DFT results

| compound | space group | system | method | electronic DOS in a window of about ±0.4 eV centered on the Fermi energy [states/eV per atom] |
|---|---|---|---|---|
| Ti$_3$B$_4$ | Immm | Br$_\text{B}$ (3-fold site), 12.5% Br doping | OFR2 | 0.319 |
| Ba5Sr2Ca5 | C2/m | - | DFT-r2SCAN | 1.397 |